Calculated properties

[HSE06] strontium fluoroberyllate (P2_1/c, #14): calculated least direct gap = 10.08 eV
[HSE06] Cu2HgSSe3Sn (Cm, #8): calculated least direct gap = 0.47 eV, density = 6.17 g/cm³, energy above competing phases = 3 meV/atom